Simulation summary

## intermetallic SrAu₄Zn₆ [P6̄m2]
r2SCAN meta-GGA results
ρλ along the worst axis: 15.1 ×10⁻¹⁶ Ω m²